- SrNbNiAs2 (space group I-4m2, #119): HSE06 lowest optical phonon at the zone centre (negative if imaginary) 68.92 cm⁻¹
- Nb2Ta3V (space group R-3m): HSE06 formation energy 0.07 eV/atom
- PbSiTeO$_{6}$ (space group P312): HSE06 calculated smallest direct gap 3.982 eV
- LuNaSSe (space group R$\bar{3}$m): PET-OMAD-S (machine-learned potential) formation energy -1.43 eV/atom